compound & space group & method & SHC for spin along the spin-current direction (r2SCAN) [ħ/e S/cm] & spin-Hall conductivity (SHC) at the r²SCAN level [ħ/e S/cm] \\
\hline
orthorhombic Cu2GeSe2S & Imm2 & r2SCAN, intrinsic part, bands filled at 300 K & 56 & 31 \\